DFT results

We ran r²SCAN+rVV10 on Pca2₁ Hf₀.₅Zr₀.₅O₂ with 6.25% La on cation sites, compensated by vacancies on 1.56% of O sites (ε = -2% (biaxial), (111) film, Hf₁₅Zr₁₅La₂O₆₃ SQS supercell, uniform P reversal, spacer and polar layers trading places) (remark: not checked against measurements) and found that its total energy change on polarization reversal with the dopant configuration frozen is 33.5 meV per formula unit, its half of the polarisation reversal 2P_s along the c-axis is 51.6 μC cm⁻² and its spontaneous polarization along the film normal is 30.7 μC cm⁻². When a C atom (bonded to 3 H and C; one of 2 alike) of intact adsorbed SiMe3(NEt2) on bare Mo(110) (coverage 0.89 per nm²) is calculated with r²SCAN ΔSCF on r²SCAN+rVV10 geometries (remark: its lab check passed, but had no case like this; the hole is probably overscreened in this small cell; a charge-transfer final state, so the main line may lie higher), the EB(C 1s) (EF = 0, calibrated to one experimental line) is 285.58 eV.